Calculated properties

* bare β-Ga2O3(010), surface Ga atom (bonded to 3 O, and to N of the adsorbate; 0.2 Å below the adsorbate-free surface's top heavy atom; one of 3 alike) beside intact adsorbed Hf(NMe2)4, coverage 0.73 per nm²: HSE06 ΔSCF on r²SCAN+rVV10 geometries (remark: its lab check passed, but had no case like this; the surface is metastable, as it has a lower form; partly dissociated, with a bond stretched by over 18%; a bond of the surface opens) XPS chemical shift of Ga 2p3/2 from the substrate component -0.16 eV